Formula & Symmetry & Method & D$_{calc}$ [g/cm3] & Cohesive energy per atom [eV atom⁻¹] & DOS at E$_{F}$ [per eV per atom] \\
\hline
Al3 P1 S1 Se2 & Cm & r²SCAN+rVV10 & 3.81 & 4.11 & 0.029 \\